Calculated properties

Compound & Space group & Functional & Result \\
\hline
La2CoNi3Sb4 & P-4m2 & r²SCAN & N_5d(E_F) of La in states/(eV·La atom) 0.33; N_4f(E_F) of La in states/(eV·La atom) 0.075; N_3d(E_F) of Co in states/(eV·Co atom) 0.28; N_3d(E_F) of Ni in states/(eV·Ni atom) 0.32; N_5s(E_F) of Sb in states/(eV·Sb atom) 0.025; N_5p(E_F) of Sb in states/(eV·Sb atom) 0.20 \\
Ca4Ag5Ge3 & Cm & r²SCAN & N_3d(E_F) of Ca in states/(eV·Ca atom) 0.32; N_4d(E_F) of Ag in states/(eV·Ag atom) 0.034; N_4s(E_F) of Ge in states/(eV·Ge atom) 0.021; N_4p(E_F) of Ge in states/(eV·Ge atom) 0.31 \\
AuSc4Se3 & P2/c & r²SCAN & N_5d(E_F) of Au in states/(eV·Au atom) 0.079; N_3d(E_F) of Sc in states/(eV·Sc atom) 0.84; N_4p(E_F) of Se in states/(eV·Se atom) 0.051 \\
Pd17In4Se4 & I4/m & r²SCAN & N_4d(E_F) of Pd in states/(eV·Pd atom) 0.39; N_5s(E_F) of In in states/(eV·In atom) 0.12; N_5p(E_F) of In in states/(eV·In atom) 0.21; N_4p(E_F) of Se in states/(eV·Se atom) 0.74 \\
Y5RuAg4 & P4/mmm & r²SCAN & N_4d(E_F) of Y in states/(eV·Y atom) 0.73; N_4d(E_F) of Ru in states/(eV·Ru atom) 0.43; N_4d(E_F) of Ag in states/(eV·Ag atom) 0.059 \\
MnPd3Pt & Cmcm & r²SCAN & N_3d(E_F) of Mn in states/(eV·Mn atom) 0.20; N_4d(E_F) of Pd in states/(eV·Pd atom) 0.90; N_5d(E_F) of Pt in states/(eV·Pt atom) 1.29 \\
Hf5Ni2Ir & I4/mcm & r²SCAN & N_5d(E_F) of Hf in states/(eV·Hf atom) 1.02; N_3d(E_F) of Ni in states/(eV·Ni atom) 0.60; N_5d(E_F) of Ir in states/(eV·Ir atom) 0.32 \\
Ba7Al4Sb9 & Pmmn & r2SCAN+rVV10 & N_5d(E_F) of Ba in states/(eV·Ba atom) 0.005; N_3p(E_F) of Al in states/(eV·Al atom) 0.014; N_5s(E_F) of Sb in states/(eV·Sb atom) 0.004; N_5p(E_F) of Sb in states/(eV·Sb atom) 0.040 \\
Y5GaBi2 & Pnma & r2SCAN+rVV10 & N_4d(E_F) of Y in states/(eV·Y atom) 0.58; N_4s(E_F) of Ga in states/(eV·Ga atom) 0.015; N_4p(E_F) of Ga in states/(eV·Ga atom) 0.15; N_6s(E_F) of Bi in states/(eV·Bi atom) 0.004; N_6p(E_F) of Bi in states/(eV·Bi atom) 0.043 \\
Ca5Pt2Sb & I4/mcm & r²SCAN & N_3d(E_F) of Ca in states/(eV·Ca atom) 0.37; N_5d(E_F) of Pt in states/(eV·Pt atom) 0.15; N_5s(E_F) of Sb in states/(eV·Sb atom) 0.018; N_5p(E_F) of Sb in states/(eV·Sb atom) 0.43 \\
Hf5IrZn4 & P4/mmm & r²SCAN & N_5d(E_F) of Hf in states/(eV·Hf atom) 0.44; N_5d(E_F) of Ir in states/(eV·Ir atom) 0.54; N_3d(E_F) of Zn in states/(eV·Zn atom) 0.008 \\
V3Al & P4/mmm & r²SCAN & N_3d(E_F) of V in states/(eV·V atom) 0.55; N_3p(E_F) of Al in states/(eV·Al atom) 0.087 \\